| compound | symmetry | case | method | remark | result | experiment |
|---|---|---|---|---|---|---|
| Ag2CuSn | Pmm2 | +3% biaxial strain in the (010) plane | DFT-PBE | - | average volume per atom 18.5 Å^3/atom | - |
| In4BP4As | Imm2 | - | GFN1-xTB (tight binding) | without LO-TO splitting | ω_max(Γ) 561 1/cm | - |
| Sc3BN4 | Pm | at p = 3 GPa | hybrid DFT (HSE06) | - | theoretical bandgap 1.75 eV | - |
| cubic zirconia | - | - | LAK | - | compression modulus 246 GPa | ZrO2 (cubic, Fm-3m): bulk modulus 239 GPa (film, nanostructure, nanocrystalline, 5-10 nm grains, stabilizer-free, derived from indentation, nanoindentation) |
| Zr4CdGeC2 | P-6m2 | - | DFT-PBEsol | - | ΔHf -0.75 eV atom⁻¹ | - |
| HfZn | Pm-3m | - | DFT-PBEsol | - | unit cell dimension a 3.255 Å; crystal density 11.75 g/cm^3; mean nearest-neighbour distance 2.819 Å | - |
| Zr8Al4CN3 | P-3m1 | - | DFT (r2SCAN) | - | ΔHf -1.12 eV atom⁻¹ | - |
| yttrium oxide | Pbcn | fixed In2O3 cell | DFT-PBEsol | - | mean nearest-neighbour distance 2.148 Å; mean Y-site bond distance (CN = 6) 2.200 Å | - |